DFT results

RPBE//rev-vdW-DF2 predicts that H elimination from cyclo[CH2CH2CH2CH2CH2CH2CHCH]* to give cyclo[CH2CH2CH2CHCH2CH2CHCH]* + H* on the Si-terminated (011) face of IrSi (b < a < c) has an activation barrier relative to the adsorbed reactant of 2.20 eV and a TS energy vs. gas-phase reactant of 2.09 eV.
RPBE//rev-vdW-DF2 predicts that the reaction cyclo[C(CHCH)CHCHCHCH]* → cyclo[C(CHCH)CCHCHCH]* + H* on Ir(211) has an activation barrier relative to the adsorbed reactant of 1.20 eV.
RPBE//rev-vdW-DF2 gives the ring-opening step cyclo[CCCHCHCH]* -> CHCHCHCC* on the Mo(111) surface an activation barrier relative to the adsorbed reactant of 0.99 eV.
RPBE//rev-vdW-DF2 gives loss of one N atom from adsorbed CH2N to the surface, forming CH2* and N*, on Si-terminated NiSi2(111) an activation barrier relative to the adsorbed reactant of 1.85 eV.